Relaxed structures from a DFT study of these cases:
- C on O's site with added H near the interface of amorphous Al2O3 on amorphous InGaZnO4
- C on O's site near the interface of amorphous Al2O3 on amorphous InGaZnO4

They can include metastable forms and reference structures, such as a clean host or a free molecule. Learned potentials proposed many of the starting structures, and made any amorphous part.

A periodic cell (Al52CGa20HIn20O157Zn20, charge +1), relaxed in r2SCAN:
271
Lattice="11 0 0 0 11 0 0 0 25.6374" pbc="T T T"
Ga 8.254 3.712 0.309
O 7.58 9.464 0.274
O 0.252 9.91 0.293
In 2.546 3.903 0.507
Zn 6.86 0.226 0.585
Zn 3.58 0.459 0.658
O 5.684 7.177 0.679
Ga 5.669 5.269 1.048
O 8.96 5.294 1.041
In 10.936 6.115 1.089
In 3.529 7.471 1.121
O 1.36 7.694 1.131
In 9.405 9.046 1.142
O 5.862 3.168 1.186
O 3.824 5.342 1.347
O 3.083 2.144 1.594
O 8.998 2.619 1.611
O 3.327 9.729 1.557
Zn 10.902 2.856 1.7
O 0.37 0.943 1.788
Zn 1.469 9.605 1.879
O 5.632 0.207 2.151
O 0.862 4.457 2.164
Ga 5.736 1.985 2.539
O 9.751 7.433 2.548
O 8.835 10.377 2.731
O 6.412 5.473 2.818
Zn 8.528 5.693 2.911
O 4.341 7.704 3.103
Ga 10.414 0.215 3.176
Ga 2.814 1.919 3.375
In 4.372 9.863 3.403
Zn 8.701 2.736 3.506
O 0.5 9.67 3.583
O 1.286 6.714 3.758
O 7.041 1.832 3.868
O 4.561 2.58 3.872
Zn 4.968 4.597 3.902
Ga 1.347 4.843 3.924
In 6.197 7.296 4.014
Ga 10.884 7.874 3.967
O 2.952 0.262 4.102
O 9.203 4.417 4.247
O 1.605 2.911 4.275
O 9.938 1.427 4.43
In 7.638 10.873 4.539
O 3.207 5.064 4.573
Zn 3.083 7.05 4.55
O 6.083 9.379 4.607
O 8.006 6.914 4.936
Zn 1.754 10.075 5.104
O 3.209 8.82 5.302
O 6.184 4.056 5.434
Ga 5.693 2.245 5.46
Zn 10.943 2.689 5.53
O 0.669 4.699 5.766
O 5.173 6.704 5.805
O 10.73 7.946 5.761
In 8.189 4.999 5.929
O 8.961 10.122 5.95
O 6.611 0.841 6.194
In 2.606 3.804 6.214
O 4.104 2.277 6.58
In 8.774 8.159 6.627
In 4.854 8.592 6.588
Zn 0.232 6.297 6.726
O 1.125 10.469 6.892
O 1.316 2.31 7.006
Zn 5.481 5.181 6.957
O 9.601 2.371 7.143
Zn 2.704 0.801 7.27
In 10.043 0.172 7.381
O 9.319 6.189 7.359
O 6.856 8.699 7.638
O 4.268 10.4 7.645
O 1.715 7.116 7.704
O 7.2 4.532 7.796
O 3.819 4.635 7.839
Ga 1.122 8.833 7.899
In 6.383 10.841 8.031
Ga 4.316 2.833 8.436
O 10.316 8.978 8.408
In 7.937 2.586 8.466
In 0.111 3.015 8.62
O 4.39 7.798 8.645
O 8.322 0.294 8.689
O 5.941 1.889 8.69
Zn 3.027 6.268 8.893
O 3 1.64 9.115
Zn 8.411 5.576 9.052
O 10.852 0.98 9.331
Ga 3.887 9.505 9.307
O 2.075 9.579 9.365
O 9.333 3.878 9.557
In 6.338 7.828 9.596
O 1.489 4.101 9.683
Zn 1.601 0.321 9.93
O 8.414 7.357 10.017
Ga 10.107 8.125 10.066
O 5.582 9.886 10.06
O 4.455 3.392 10.287
O 6.418 5.819 10.339
O 0.364 6.948 10.498
In 9.269 0.371 10.632
Zn 5.794 1.833 10.629
O 7.784 1.889 10.705
Ga 2.606 2.916 10.696
O 3.638 6.208 10.819
Ga 5.029 4.911 11.235
O 9.932 9.543 11.306
O 1.853 1.387 11.465
In 0.929 5.306 11.483
In 8.943 3.278 11.626
Zn 7.745 6.633 11.816
O 3.45 9.282 11.836
Ga 4.075 7.49 12.046
Zn 5.188 10.235 12.142
O 5.139 1.119 12.204
O 10.812 3.638 12.244
O 2.426 4.037 12.159
O 5.904 7.907 12.164
O 8.423 5.027 12.508
O 9.955 1.099 12.63
Ga 0.819 1.327 12.938
C 5.235 4.209 13.084
Ga 9.887 9.133 13.123
O 8.402 8.006 13.165
Ga 2.301 9.204 13.323
Ga 5.763 2.328 13.427
O 0.587 8.366 13.448
O 3.266 7.307 13.638
O 7.625 2.583 13.695
Zn 3.404 3.997 13.727
O 0.583 5.623 13.676
Ga 6.739 8.444 13.801
O 1.541 10.866 13.841
O 6.129 4.943 13.925
O 6.261 10.207 13.942
Al 0.001 4.019 13.997
Al 7.92 4.416 14.071
O 0.953 2.553 14.297
Al 0.622 7.05 14.634
O 9.558 10.158 14.616
In 9.133 1.297 14.701
O 9.458 3.765 14.878
O 7.813 5.84 15.149
O 3.108 9.342 15.083
O 5.272 1.626 15.187
O 5.799 7.67 15.243
Al 3.602 7.635 15.416
Al 6.104 0.058 15.499
Al 6.027 5.805 15.521
Al 1.965 10.59 15.6
O 3.061 3.603 15.675
O 10.28 7.423 15.708
O 4.197 5.879 15.82
O 1.939 6.843 15.763
O 7.713 0.527 16.112
Al 1.286 2.551 16.087
O 0.625 4.312 16.136
Al 9.883 9.178 16.086
Al 2.234 5.146 16.186
O 2.321 1.152 16.25
Al 4.629 2.873 16.323
Al 8.764 6.707 16.308
O 8.239 8.463 16.43
O 0.528 9.839 16.371
O 10.532 1.939 16.5
O 5.86 4.18 16.548
Al 9.812 3.637 16.734
O 5.525 9.87 16.706
H 4.303 5.797 16.782
Al 6.541 8.339 16.914
O 8.093 2.931 17.285
O 9.018 5.229 17.285
O 6.742 6.475 17.349
O 3.898 7.822 17.345
Al 7.286 4.483 17.582
Al 7.863 1.251 17.735
O 2.769 10.321 17.687
O 4.333 2.117 17.867
O 2.512 5.306 17.912
Al 4.23 9.461 17.857
O 1.562 2.676 18.039
Al 2.676 1.187 18.117
Al 1.021 9.707 18.076
Al 2.706 6.997 18.408
O 10.199 9.2 18.52
O 6.464 0.61 18.617
O 10.35 3.582 18.551
O 1.368 8.074 18.584
O 9.295 0.876 18.713
Al 10.875 1.85 18.652
Al 1.137 4.367 18.726
O 6.674 8.591 18.699
O 0.875 0.302 18.838
O 0.136 5.847 18.922
Al 9.454 5.145 19.216
Al 7.184 6.88 19.153
O 7.442 4.857 19.318
O 8.937 6.955 19.296
Al 10.697 7.551 19.287
Al 5.145 1.637 19.437
Al 9.464 10.377 19.635
O 4.532 9.451 19.651
O 3.389 1.025 19.827
Al 6.361 10.06 19.803
O 3.443 6.809 19.986
O 0.437 1.986 20.447
O 6.01 2.898 20.432
O 1.874 4.293 20.391
O 5.937 6.484 20.366
O 7.983 10.22 20.49
Al 0.939 0.268 20.732
Al 6.161 4.71 20.794
Al 4.823 7.851 20.776
O 5.576 0.459 20.864
O 9.754 4.811 20.937
O 2.079 9.863 20.853
Al 3.753 10.617 20.913
O 0.107 7.575 21.016
Al 2.939 5.538 21.105
O 10.419 10.43 21.08
Al 1.275 3.042 21.515
O 6.173 8.874 21.469
O 4.373 4.631 21.643
Al 6.601 1.744 21.806
Al 0.029 5.87 21.824
Al 1.668 8.254 21.802
O 3.586 8.268 22.047
Al 7.597 9.668 22.127
O 8.278 2.382 22.233
O 1.789 6.328 22.181
O 7.201 4.904 22.302
Al 8.898 4.241 22.401
O 0.974 0.547 22.536
O 2.675 2.509 22.527
O 0.349 3.983 22.647
O 3.853 10.992 22.724
Al 4.135 3.425 22.926
Al 10.592 10.29 22.882
O 6.99 0.147 22.994
O 9.048 9.106 22.984
O 5.614 2.475 23.105
O 9.764 5.99 23.098
Al 2.451 0.89 23.326
O 0.769 8.932 23.296
O 5.017 6.453 23.62
Al 6.572 5.772 23.722
Al 4.126 7.916 23.67
Al 5.34 10.831 23.686
Al 9.247 7.502 23.781
Al 8.691 1.73 23.855
O 9.983 0.54 24.196
O 9.289 3.55 24.22
O 7.559 7.182 24.218
O 5.354 9.142 24.26
Al 0.078 3.902 24.354
O 4.048 3.499 24.694
O 2.806 8.038 24.786
O 2.125 0.515 24.974
Al 5.693 2.651 25.006
Al 1.032 8.423 25.032
O 5.162 0.828 25.144
O 7.476 1.941 25.15
O 6.656 4.595 25.095
O 1.012 5.122 25.186
O 10.249 7.686 25.232
Al 6.537 8.229 25.231
O 0.551 2.56 25.392
Al 0.43 0.731 25.55

A periodic cell (Al52CGa20HIn20O157Zn20, charge +1), relaxed in r2SCAN:
271
Lattice="11 0 0 0 11 0 0 0 25.6374" pbc="T T T"
Ga 8.255 3.706 0.298
O 7.578 9.458 0.273
O 0.247 9.903 0.29
In 2.551 3.908 0.502
Zn 6.847 0.216 0.578
Zn 3.563 0.461 0.644
O 5.683 7.185 0.682
Ga 5.674 5.279 1.043
O 8.962 5.292 1.025
In 10.935 6.111 1.073
In 3.533 7.48 1.125
O 1.361 7.689 1.128
In 9.4 9.042 1.144
O 5.858 3.166 1.189
O 3.829 5.344 1.36
O 3.072 2.144 1.592
O 8.993 2.627 1.619
O 3.323 9.736 1.564
Zn 10.903 2.857 1.69
O 0.358 0.939 1.781
Zn 1.462 9.602 1.875
O 5.639 0.209 2.159
O 0.858 4.463 2.17
Ga 5.744 1.986 2.544
O 9.747 7.426 2.55
O 6.415 5.499 2.821
O 8.832 10.367 2.753
Zn 8.517 5.688 2.885
O 4.345 7.723 3.121
Ga 10.409 0.219 3.175
Ga 2.816 1.928 3.376
In 4.375 9.881 3.409
Zn 8.704 2.748 3.513
O 0.499 9.674 3.586
O 1.296 6.732 3.77
O 7.04 1.839 3.889
O 4.565 2.589 3.872
Zn 4.963 4.607 3.876
Ga 1.352 4.861 3.926
Ga 10.879 7.877 3.967
O 2.951 0.274 4.112
In 6.189 7.316 4.052
O 9.191 4.439 4.247
O 1.618 2.928 4.287
O 9.944 1.441 4.431
O 3.216 5.084 4.582
Zn 3.086 7.073 4.575
O 6.074 9.415 4.646
In 7.648 10.891 4.576
O 7.994 6.949 4.977
Zn 1.747 10.084 5.106
O 3.207 8.842 5.336
O 6.177 4.089 5.424
Ga 5.706 2.273 5.466
Zn 10.955 2.697 5.539
O 0.678 4.722 5.773
O 10.719 7.952 5.762
In 8.194 5.031 5.933
O 5.163 6.744 5.852
O 8.967 10.146 5.989
In 2.616 3.811 6.213
O 6.66 0.911 6.254
O 4.119 2.288 6.59
In 8.783 8.176 6.649
In 4.84 8.633 6.635
Zn 0.244 6.323 6.738
O 1.132 10.494 6.901
O 1.318 2.338 7.024
Zn 5.474 5.187 6.953
O 9.632 2.372 7.16
Zn 2.706 0.809 7.295
In 10.068 0.186 7.415
O 9.327 6.197 7.393
O 1.725 7.16 7.72
O 6.873 8.735 7.664
O 4.282 10.426 7.726
O 7.206 4.526 7.784
O 3.819 4.641 7.862
Ga 1.146 8.88 7.944
In 6.388 10.873 8.073
In 7.932 2.584 8.433
O 10.329 9.022 8.435
Ga 4.301 2.832 8.453
In 0.117 3.025 8.649
O 8.34 0.355 8.718
O 4.405 7.848 8.701
O 5.939 1.92 8.754
Zn 3.036 6.298 8.888
O 2.968 1.688 9.109
Zn 8.403 5.553 9.079
O 10.884 1.01 9.418
Ga 3.895 9.53 9.422
O 2.074 9.662 9.392
O 9.293 3.817 9.601
In 6.383 7.841 9.591
O 1.431 4.159 9.753
Zn 1.666 0.429 9.987
O 8.453 7.367 10.038
Ga 10.129 8.159 10.093
O 5.66 9.912 10.101
O 4.427 3.396 10.326
O 6.5 5.82 10.309
O 0.422 7.01 10.499
In 9.266 0.359 10.662
Zn 5.824 1.976 10.711
Ga 2.577 3.099 10.789
O 3.742 6.198 10.759
O 7.733 1.817 10.866
Ga 5.112 4.929 11.19
O 9.903 9.539 11.356
O 2.092 1.461 11.576
In 0.821 5.381 11.583
In 8.983 3.213 11.693
O 3.49 9.312 11.725
Zn 7.827 6.627 11.831
Ga 4.07 7.499 11.978
Zn 5.334 10.079 12.127
O 4.936 1.06 12.231
H 3.956 1.17 12.181
O 5.899 7.91 12.193
O 10.858 3.614 12.303
O 2.425 4.23 12.256
O 8.465 5.002 12.516
O 9.997 1.093 12.621
Ga 0.852 1.348 12.929
C 5.303 4.165 12.997
O 8.404 7.985 13.198
Ga 9.872 9.144 13.187
Ga 2.289 9.159 13.271
Ga 5.789 2.346 13.52
O 3.126 7.375 13.494
O 0.545 8.376 13.502
O 7.646 2.544 13.732
O 0.433 5.688 13.701
Zn 3.506 4.319 13.791
O 1.585 10.848 13.767
O 6.173 4.894 13.86
Ga 6.755 8.386 13.871
O 6.29 10.188 13.919
Al 0.055 4.034 14.107
Al 7.949 4.424 14.095
O 0.926 2.498 14.323
Al 0.564 7.071 14.721
O 9.546 10.162 14.682
In 9.197 1.292 14.758
O 9.46 3.758 14.902
O 3.135 9.313 15.034
O 5.278 1.589 15.185
O 7.724 5.813 15.183
O 5.731 7.621 15.241
Al 3.584 7.564 15.334
O 4.039 5.778 15.379
Al 6.132 0.022 15.507
Al 5.851 5.727 15.482
Al 1.978 10.554 15.538
O 3.077 3.505 15.677
O 1.917 6.874 15.791
O 10.223 7.421 15.798
O 0.702 4.319 16.042
O 7.716 0.531 16.123
Al 1.357 2.557 16.082
Al 2.415 5.164 16.147
O 2.312 1.095 16.244
Al 9.853 9.174 16.198
Al 4.614 2.841 16.341
Al 8.676 6.703 16.335
O 0.555 9.806 16.327
O 8.149 8.468 16.379
O 10.543 1.943 16.516
O 5.811 4.174 16.532
Al 9.797 3.628 16.744
O 5.524 9.847 16.693
Al 6.475 8.277 16.923
O 8.063 2.938 17.287
O 9.015 5.216 17.281
O 3.958 7.763 17.29
O 6.766 6.457 17.38
Al 7.256 4.51 17.558
Al 7.848 1.257 17.745
O 2.79 10.284 17.693
Al 4.236 9.41 17.836
O 4.337 2.063 17.868
O 2.526 5.27 17.895
O 1.576 2.652 18.02
Al 1.062 9.682 18.024
Al 2.676 1.143 18.107
Al 2.745 6.959 18.347
O 10.173 9.186 18.401
O 10.365 3.571 18.53
O 6.462 0.594 18.622
Al 10.885 1.831 18.612
O 1.387 8.049 18.551
O 9.295 0.863 18.694
Al 1.158 4.356 18.692
O 6.659 8.571 18.702
O 0.874 0.267 18.806
O 0.141 5.825 18.907
Al 9.455 5.132 19.192
Al 7.189 6.867 19.166
Al 10.717 7.526 19.235
O 7.438 4.845 19.314
O 8.947 6.953 19.271
Al 5.136 1.613 19.443
O 4.529 9.431 19.64
Al 9.466 10.35 19.589
O 3.374 1.004 19.833
Al 6.358 10.044 19.793
O 3.449 6.798 19.956
O 0.441 1.959 20.415
O 6.002 2.882 20.431
O 1.873 4.271 20.371
O 5.947 6.474 20.386
O 7.991 10.193 20.466
Al 0.946 0.243 20.698
Al 6.166 4.696 20.788
Al 4.821 7.837 20.76
O 2.082 9.838 20.841
O 5.573 0.441 20.865
O 9.745 4.809 20.916
Al 3.752 10.593 20.904
O 0.105 7.577 20.973
O 10.43 10.388 21.033
Al 2.937 5.524 21.071
Al 1.264 3.023 21.491
O 6.167 8.87 21.466
O 4.367 4.624 21.639
Al 6.598 1.736 21.802
Al 0.016 5.876 21.781
Al 1.667 8.236 21.775
O 3.584 8.241 22.038
O 1.776 6.311 22.145
Al 7.598 9.661 22.11
O 8.278 2.369 22.226
O 7.207 4.885 22.302
Al 8.911 4.225 22.388
O 0.966 0.524 22.507
O 2.661 2.5 22.522
O 0.315 3.943 22.626
O 3.845 10.976 22.718
Al 10.592 10.271 22.849
Al 4.125 3.415 22.917
O 6.993 0.14 22.988
O 9.049 9.098 22.968
O 5.606 2.462 23.103
O 9.775 5.989 23.079
Al 2.438 0.875 23.306
O 0.765 8.911 23.279
O 5.022 6.446 23.638
Al 6.578 5.762 23.714
Al 4.127 7.907 23.663
Al 5.337 10.826 23.675
Al 8.684 1.715 23.846
Al 9.252 7.495 23.77
O 9.982 0.527 24.178
O 9.283 3.542 24.219
O 7.566 7.172 24.215
Al 0.076 3.887 24.339
O 5.354 9.137 24.254
O 4.046 3.494 24.69
O 2.809 8.037 24.786
O 2.112 0.508 24.958
Al 5.689 2.646 25.003
Al 1.031 8.418 25.02
O 5.157 0.819 25.142
O 7.473 1.933 25.148
O 6.655 4.591 25.096
O 1.013 5.106 25.175
O 10.249 7.681 25.228
Al 6.538 8.222 25.22
O 0.539 2.551 25.39
Al 0.417 0.723 25.537

A periodic cell (Al52CGa20HIn20O157Zn20, charge +1), relaxed in r2SCAN:
271
Lattice="11 0 0 0 11 0 0 0 25.6374" pbc="T T T"
Ga 8.258 3.711 0.311
O 7.583 9.46 0.272
O 0.253 9.907 0.286
In 2.55 3.904 0.501
Zn 6.858 0.22 0.582
Zn 3.57 0.464 0.643
O 5.693 7.18 0.693
Ga 5.673 5.271 1.054
O 8.962 5.292 1.054
In 10.935 6.113 1.079
In 3.532 7.472 1.119
O 1.362 7.692 1.127
In 9.407 9.048 1.142
O 5.86 3.163 1.19
O 3.827 5.343 1.346
O 3.077 2.143 1.591
O 8.999 2.62 1.62
O 3.331 9.734 1.551
Zn 10.906 2.854 1.692
O 0.364 0.939 1.784
Zn 1.47 9.61 1.869
O 5.657 0.205 2.168
O 0.865 4.457 2.161
Ga 5.754 1.985 2.548
O 9.751 7.436 2.549
O 8.839 10.382 2.739
O 6.411 5.472 2.833
Zn 8.53 5.693 2.924
O 4.336 7.706 3.11
Ga 10.415 0.224 3.186
Ga 2.819 1.923 3.374
In 4.375 9.865 3.397
Zn 8.713 2.736 3.516
O 0.505 9.676 3.577
O 1.293 6.721 3.755
O 7.051 1.842 3.886
O 4.568 2.582 3.874
Zn 4.977 4.592 3.912
Ga 1.361 4.85 3.914
In 6.184 7.292 4.043
Ga 10.891 7.882 3.958
O 2.958 0.264 4.099
O 1.621 2.919 4.286
O 9.2 4.417 4.269
O 9.963 1.441 4.45
In 7.617 10.866 4.533
O 3.217 5.073 4.576
Zn 3.081 7.059 4.556
O 6.073 9.373 4.609
O 8 6.908 4.956
Zn 1.75 10.089 5.1
O 3.195 8.828 5.316
Ga 5.679 2.243 5.474
Zn 10.932 2.736 5.546
O 6.18 4.053 5.47
O 0.677 4.721 5.754
O 5.16 6.719 5.843
O 10.731 7.96 5.753
O 8.962 10.141 5.941
In 8.193 4.997 5.956
O 6.567 0.815 6.187
In 2.604 3.803 6.208
O 4.084 2.273 6.587
In 8.784 8.172 6.618
In 4.815 8.609 6.62
Zn 0.247 6.318 6.716
O 1.109 10.495 6.885
O 1.288 2.349 7.036
Zn 5.478 5.182 6.977
O 9.581 2.432 7.181
Zn 2.689 0.798 7.288
In 10.032 0.224 7.354
O 9.344 6.196 7.37
O 6.86 8.708 7.608
O 1.713 7.146 7.71
O 4.251 10.392 7.713
O 7.211 4.57 7.839
O 3.807 4.634 7.855
Ga 1.115 8.866 7.91
In 6.355 10.86 8.042
O 10.304 8.994 8.42
In 7.928 2.622 8.526
Ga 4.267 2.826 8.455
O 8.305 0.316 8.664
O 5.922 1.923 8.704
In 0.112 3.029 8.676
O 4.385 7.81 8.69
Zn 3.018 6.277 8.883
O 2.97 1.64 9.108
Zn 8.489 5.577 9.074
O 10.833 0.986 9.339
Ga 3.877 9.505 9.422
O 2.051 9.611 9.371
In 6.373 7.831 9.518
O 9.335 3.875 9.67
O 1.472 4.121 9.78
Zn 1.611 0.373 9.92
O 8.424 7.357 10.03
Ga 10.111 8.141 10.078
O 5.653 9.872 10.061
O 4.399 3.378 10.32
O 6.449 5.843 10.388
O 0.359 6.953 10.504
In 9.237 0.324 10.592
Zn 5.766 1.815 10.636
O 7.77 1.878 10.715
Ga 2.588 3.003 10.826
O 3.657 6.17 10.791
Ga 5.051 4.898 11.202
O 9.887 9.529 11.338
O 1.853 1.44 11.47
In 0.91 5.348 11.55
O 3.488 9.298 11.704
In 8.986 3.131 11.754
Zn 7.63 6.717 11.821
Ga 4.08 7.498 11.969
O 5.175 1.07 12.217
O 5.891 7.909 12.24
Zn 5.267 10.183 12.158
O 10.812 3.66 12.34
O 2.389 4.124 12.334
O 9.933 1.09 12.592
O 8.591 5.152 12.621
Ga 0.805 1.297 12.921
H 9.482 5.508 12.855
C 5.339 4.16 12.993
O 8.395 7.971 13.208
Ga 9.859 9.138 13.171
Ga 2.285 9.152 13.253
Ga 5.793 2.298 13.419
O 3.116 7.372 13.479
O 0.533 8.375 13.492
O 7.695 2.616 13.643
O 0.189 5.73 13.648
Zn 3.561 4.239 13.8
O 6.221 4.942 13.818
O 1.56 10.825 13.762
Ga 6.752 8.415 13.898
O 6.306 10.186 13.97
Al 0.075 4.03 14.142
Al 7.93 4.398 14.184
O 0.844 2.429 14.331
Al 0.524 7.069 14.706
O 9.555 10.161 14.67
In 9.223 1.288 14.755
O 9.458 3.758 14.943
O 3.129 9.309 15.026
O 5.346 1.618 15.177
O 7.736 5.816 15.22
Al 3.571 7.562 15.317
O 5.742 7.624 15.265
O 4.054 5.783 15.374
Al 6.148 0.04 15.522
Al 5.856 5.745 15.461
Al 1.973 10.551 15.525
O 3.106 3.487 15.665
O 1.906 6.844 15.73
O 10.221 7.43 15.826
O 0.757 4.327 15.946
O 7.746 0.552 16.128
Al 1.362 2.551 16.073
Al 2.447 5.157 16.125
O 2.313 1.09 16.236
Al 9.855 9.185 16.195
Al 4.656 2.839 16.32
O 0.552 9.818 16.331
Al 8.674 6.719 16.381
O 8.153 8.489 16.392
O 10.543 1.955 16.547
O 5.833 4.197 16.514
O 5.531 9.861 16.711
Al 9.754 3.607 16.78
Al 6.481 8.292 16.936
O 8.048 2.952 17.313
O 9.025 5.218 17.303
O 3.941 7.768 17.282
O 6.796 6.475 17.407
Al 7.25 4.54 17.577
O 2.792 10.292 17.696
Al 7.858 1.263 17.758
Al 4.232 9.412 17.836
O 4.356 2.072 17.854
O 2.52 5.278 17.876
O 1.589 2.667 18.005
Al 1.065 9.692 18.026
Al 2.692 1.153 18.095
Al 2.746 6.96 18.351
O 10.182 9.197 18.415
O 10.38 3.581 18.535
O 1.392 8.055 18.544
O 6.472 0.6 18.625
Al 10.898 1.836 18.612
O 9.302 0.876 18.708
Al 1.173 4.362 18.704
O 6.667 8.581 18.715
O 0.88 0.277 18.808
O 0.155 5.831 18.92
Al 9.466 5.142 19.204
Al 7.201 6.885 19.189
Al 10.729 7.537 19.241
O 7.444 4.857 19.332
O 8.96 6.963 19.277
Al 5.146 1.624 19.439
O 4.532 9.436 19.641
Al 9.471 10.359 19.599
O 3.385 1.017 19.822
Al 6.361 10.053 19.799
O 3.455 6.797 19.954
O 0.455 1.97 20.413
O 6.008 2.89 20.433
O 1.891 4.274 20.375
O 5.952 6.485 20.399
O 7.995 10.202 20.473
Al 0.951 0.252 20.701
Al 6.171 4.704 20.799
Al 4.824 7.847 20.762
O 2.09 9.849 20.843
O 5.575 0.45 20.863
O 9.753 4.813 20.924
Al 3.759 10.608 20.9
O 0.115 7.586 20.978
O 10.436 10.399 21.04
Al 2.947 5.532 21.08
Al 1.275 3.029 21.496
O 6.169 8.88 21.47
O 4.376 4.631 21.645
Al 6.603 1.741 21.806
Al 0.024 5.883 21.789
Al 1.674 8.245 21.781
O 3.587 8.24 22.041
O 1.782 6.315 22.15
Al 7.601 9.667 22.116
O 8.284 2.376 22.23
O 7.212 4.891 22.31
Al 8.915 4.232 22.395
O 0.972 0.535 22.509
O 2.672 2.503 22.522
O 0.326 3.95 22.63
O 3.852 10.98 22.718
Al 4.133 3.42 22.922
Al 10.597 10.28 22.854
O 6.994 0.145 22.989
O 9.053 9.104 22.97
O 5.614 2.469 23.106
O 9.778 5.996 23.081
Al 2.446 0.88 23.308
O 0.771 8.92 23.281
O 5.025 6.444 23.646
Al 6.581 5.764 23.725
Al 4.131 7.906 23.666
Al 5.341 10.824 23.679
Al 9.253 7.501 23.773
Al 8.692 1.725 23.852
O 9.988 0.534 24.18
O 9.289 3.55 24.225
O 7.568 7.176 24.218
Al 0.082 3.891 24.342
O 5.356 9.136 24.258
O 4.05 3.492 24.692
O 2.809 8.035 24.782
O 2.118 0.51 24.959
Al 5.695 2.646 25.007
Al 1.033 8.419 25.022
O 5.163 0.819 25.144
O 6.661 4.592 25.104
O 7.479 1.936 25.151
O 1.012 5.113 25.176
O 10.252 7.684 25.228
Al 6.54 8.222 25.229
O 0.548 2.555 25.39
Al 0.424 0.726 25.539
